{"formula": "wurtzite gallium(III) nitride", "case": "point defect Ba_Ga", "xc": "r²SCAN", "nearest-neighbor Ba-N distance (charge state 0) [angstrom]": 2.36, "barium displacement from the lattice site in the 0 charge state [angstrom]": 0.26, "nearest-neighbor Ba-N distance (charge state -1) [angstrom]": 2.41, "barium displacement from the lattice site in the -1 charge state [angstrom]": 0.20}
{"formula": "wurtzite aluminium nitride", "case": "point defect Ba_Al", "xc": "DD-RSH-CAM", "nearest-neighbor Ba-N distance (charge state +2) [angstrom]": 2.35, "barium displacement from the lattice site in the +2 charge state [angstrom]": 0.14, "nearest-neighbor Ba-N distance (charge state +1) [angstrom]": 2.34, "barium displacement from the lattice site in the +1 charge state [angstrom]": 0.18, "nearest-neighbor Ba-N distance (charge state 0) [angstrom]": 2.35, "barium displacement from the lattice site in the 0 charge state [angstrom]": 0.17}